First-principles data

Q: What does DD-PBE0 on HSE06 geometries give for the (F(O)–Va(O)) defect complex in o-HfO2 (Pca21) (charge 0, spin 1/2, on the O site with 3 Hf at a mean 2.10 Å and the O site with 4 Hf at a mean 2.18 Å, about C1 symmetry) (remark: the electron may be partly the host's own)?
A: The total fluorine spin population is 0.05 electrons, the total hafnium spin population is 0.69 electrons and the total oxygen spin population is 0.26 electrons.